Calculated properties

crystal & system & theory & remark & stable charge across the gap of SnO [e] \\
\hline
F at an O vacancy near the interface of amorphous Al$_{2}$O$_{3}$ with SnO(001) & distance from interface 1 into the SnO: 2.7 Å & r²SCAN+rVV10 & one site in one model; shallow levels aren't counted & 1 \\